Computed values

gaseous GeMe(NMe2), name: (dimethylamido)(methyl)germanium / binary-encounter-Bethe (BEB) theory on Hartree-Fock orbitals with an ωB97M-V threshold (remark: this method missed its lab check) / peak total electron-impact ionization cross section: 14.5 Å²
w-AlN, aluminum-site gallium paired with interstitial hydrogen, charge 0, spin 1/2, about Cs symmetry, nucleus: Ga with 4 N at 1.94 to 1.95 Å, part of the defect, 2.46 Å from the atom with the most spin / DD-PBE0 on HSE06 geometries (remark: this charge is never the stable one; the sign means little, as η is near 1) / quadrupole coupling eQVzz/h of ⁶⁹Ga: -3.19 MHz
α-cristobalite SiO₂(101) surface with 4.9 single silanol groups per nm², band of the Si-O stretch of OH bonded to Si (mixed with the motion of the slab's own bonds; the lower in wavenumber of 2 such; 2 modes per cell) at the reacting site after the step O-H* + SiMe3(OMe) → O-SiMe2(OMe)* + CH4, 1.6 nm² cell / rev-vdW-DF2 (remark: such values missed their lab check in r2SCAN+rVV10; the product may have lower forms) / harmonic wavenumber (intensity-weighted mean): 905 cm-1
the reaction CH3CH(CH3)OH* → CH3CH(CH2)OH* + H* on Pt(111) / rev-vdW-DF2 / C-H distance in the transition state (breaking bond): 1.46 Å / magnitude of the transition state's imaginary frequency (rigid slab): 925 cm-1 / net Bader charge on the adsorbate in the transition state: 0.21 e / zero-point correction to the forward barrier: -0.14 eV
adsorbate-free α-Al₂O₃(1-102), ordered monolayer of the phosphonic acid C18H39O3P (R-PO(OH)2 → RPO3H* + H*, R = octadecyl, H* on a surface anion), 2.74 molecules per nm², 2 per cell / r²SCAN+rVV10 on rev-vdW-DF2 geometries (remark: not checked against measurements; protons moved, so the layer isn't quite the equation's product) / reaction energy per molecule (from the uncoated surface and the gas, negative if favourable): -5.64 eV
amorphous In-Ga oxide (In:Ga = 1:2), In atom (neighbours O at 2.04, 2.07, 2.14, 2.18 and 2.38 Å; nearest metal Ga at 2.91 Å; 3.25 Å from the defect) at an O vacancy (charge +2; the missing O was bonded to 1 In and 2 Ga; nearest metals Ga at 2.1 Å, Ga at 2.4 Å, Ga at 2.8 Å, In at 3.2 Å and Ga at 3.4 Å) / r2SCAN (remark: such values missed their lab check, which had only other elements; a learned potential made the glass; includes a lasting rearrangement of the glass) / quadrupole coupling C_Q of ¹¹⁵In: 427 MHz / field-gradient asymmetry η: 0.62
polar orthorhombic (Pca21) HfO2 with Be on 3.12% of the cation sites and compensating vacancies on 1.56% of the O sites, clamped to the polar phase's (111) plane at -2% biaxial strain, in its own lowest orientation, one quasi-random Hf31BeO63 cell / r²SCAN+rVV10 / effective coordination number of Be: 3.0 / mean bond length of Be: 1.565 Å / effective coordination number of Hf: 6.7 / mean bond length of Hf: 2.112 Å / effective coordination number of O: 3.3 / mean bond length of O: 2.087 Å
rutile GeO₂, germanium-site mercury, charge +1, spin 1/2, about D2h symmetry, nucleus: O with 3 Ge at 1.86 to 1.89 Å, 4.38 Å from the atom with the most spin, mean of 2 alike / HSE06 / principal ¹⁷O hyperfine value (smallest in size): -5.19 MHz / principal ¹⁷O hyperfine value (middle in size): -5.35 MHz / principal ¹⁷O hyperfine value (largest in size): -27.0 MHz / core-polarization part of the isotropic ¹⁷O hyperfine coupling: 5.80 MHz
bare tetragonal SrTiO3(001), SrO-ended, ordered monolayer of the amine C6H7N (R-NH2 → RNH2*, R = phenyl), 2.2 molecules per nm², 2 per cell / rev-vdW-DF2 (remark: this kind of calculation missed its lab check; such tilts were far too large; protons moved, so the layer isn't quite the equation's product) / mean tilt of the tails from the surface normal: 72.5 degrees
4H-SiC, silicon-site aluminum paired with interstitial oxygen, 4H polytype, charge +1, on the Si site with 4 C at 1.88 to 1.89 Å and the C site with 4 Si at 1.88 to 1.90 Å, atom: Al with 1 O at 1.91 Å and 3 C at 1.91 to 1.97 Å, part of the defect / PBEsol ΔSCF on r²SCAN geometries (remark: such values missed their lab check, which had only other elements; less sure, as charge may have moved towards the hole) / core-level Al 2p binding-energy shift (relative to Al on Si's site at charge -1): 1.71 eV
antiparallel bilayer of CdI2-type PbBr2 midway between AbC AcB and AbC BaC stacking, sites lettered from the bottom, anions in capitals / LDA (remark: not checked against measurements) / energy relative to AbC AcB stacking: 21.75 meV per unit cell / interlayer spacing between the facing atomic planes: 2.972 Å
capacitor at V = 0 (film: wurtzite Zn₀.₆₇Mg₀.₃₃O (0001), both electrodes: ZrN (111) with N termination), 8 cation planes thick, ordered alloy with zigzag chains of the rarer cation, rock-salt ZrN strained to fit the film, abrupt single-domain model / RPBE on r²SCAN+rVV10 geometries (remark: not checked against measurements; an electrode reconstructed; a band edge is near the Fermi level in r2SCAN+rVV10, so carriers may spill into the film) / out-of-plane electric field in the film (negative if it opposes the polarization): -3.2 MV/cm
Ta(110) with 7.3 F/nm² on the terrace, etch step *TaF3 + *F → TaF4(g) (the Ta is an adatom, and takes F from the terrace), 1.23 nm² cell / rev-vdW-DF2//r²SCAN+rVV10 (remark: not checked against measurements; the open-shell product is less sure) / overall barrier (largest rise from any state to a later one, desorption included): 2.43 eV
alpha-GaN, gallium-site cadmium paired with gallium-site scandium, charge 0, spin 1/2, about Cs symmetry, nucleus: N with 2 Ga at 1.89 Å, 1 Sc at 2.04 Å and 1 Cd at 2.14 Å, 3.49 Å from the atom with the most spin / DD-PBE0 on HSE06 geometries / isotropic ¹⁴N hyperfine coupling a: 1.25 MHz / axial ¹⁴N hyperfine coupling b (A∥ = a + 2b): 3.52 MHz / quadrupole coupling eQVzz/h of ¹⁴N: -1.32 MHz / net spin on the atom (in its Voronoi cell): 0.066 electrons
Hf₀.₅Zr₀.₅O₂ (orthorhombic, (100) orientation) on SiO₂ (amorphous), O vacancy (charge 0; 5.8 Å into the amorphous SiO2 from the interface; nearest its centre are Si at 1.2 Å, Si at 1.3 Å and O at 2.1 Å) in a stack / PBEsol on HSE06 geometries (remark: atoms' shifts narrowly missed their lab check; one small model of the interface; the alloy is an ordered stand-in) / initial-state O 1s binding-energy shift caused by the defect (mean over 2 atoms 2.6 Å from the defect's centre): -0.08 eV / initial-state Si 2p binding-energy shift caused by the defect (one atom 3.0 Å from the defect's centre): 0.00 eV / initial-state O 1s binding-energy shift caused by the defect (one atom 3.0 Å from the defect's centre): 0.03 eV / initial-state O 1s binding-energy shift caused by the defect (one atom 3.6 Å from the defect's centre): -0.04 eV / initial-state Si 2p binding-energy shift caused by the defect (one atom 3.7 Å from the defect's centre): 0.11 eV / initial-state Si 2p binding-energy shift caused by the defect (one atom 3.8 Å from the defect's centre, the 3rd highest in value of 3 sorts there): -0.10 eV
ferroelectric orthorhombic HfO₂, oxygen-site nitrogen, charge +3, at a 3-fold site of O, C1 symmetry, local vibrational mode: the highest of 2, mainly a stretch of O-N / HSE06 at r²SCAN's lattice (remark: its lab check passed, but had no case like this) / harmonic wavenumber: 995 cm-1